Simulation summary

[r2SCAN meta-GGA] ordered Mg0.8Hg0.2S in R3m, No. 160, (11-26) facet (remark: may be polar): surface energy γ = 0.76 J/m2
[r2SCAN meta-GGA] LaMgNi4 in F-43m, No. 216, (100) facet: surface energy γ = 1.41 J/m2
[r2SCAN+U] YMoO3 in Pnma, No. 62, (001) facet: surface energy γ = 1.70 J/m2
[r2SCAN meta-GGA] half-Heusler ScAuSn, (100) facet: surface energy γ = 1.34 J/m2
[r2SCAN meta-GGA] Mn2GaGe in I4mm, No. 107, (001) facet: surface energy γ = 1.24 J/m2
[r2SCAN meta-GGA] ScInS3 in Fddd, No. 70, (100) facet: surface energy γ = 0.40 J/m2
[r2SCAN meta-GGA] tetragonal indium(II) telluride, (100) facet: surface energy γ = 0.16 J/m2
[r2SCAN meta-GGA] hexagonal lanthanum(III) oxide, (0001) facet: surface energy γ = 0.80 J/m2
[r2SCAN meta-GGA] Ta2SbO6F in Imma, (110) surface (remark: perhaps lowered by a distortion): surface energy γ = 0.35 J/m2
[r2SCAN meta-GGA] α-sodium tetrathiophosphate, (110) facet (remark: perhaps lowered by a distortion): surface energy γ = 0.34 J/m2
[r2SCAN meta-GGA] ramsdellite TiO2 in Pnma, (101) surface: surface energy γ = 0.66 J/m2 [measured: TiO2 (rutile, P42/mnm): mean surface energy 2.2 J/m² (surface enthalpy)]
[r2SCAN meta-GGA] Zr3WN6 in Ia-3, No. 206, (111) facet: surface energy γ = 1.19 J/m2
[r2SCAN meta-GGA] BeSiAsP in I212121, (121) surface: surface energy γ = 1.14 J/m2
[r2SCAN meta-GGA] Th3GeSi in Cmmm, (110) surface: surface energy γ = 1.36 J/m2
[r2SCAN+U] LiMnFeO4 in Imma, No. 74, (121) facet: surface energy γ = 1.30 J/m2
[r2SCAN+rVV10] defect chalcopyrite zinc indium telluride, (103) facet: surface energy γ = 0.52 J/m2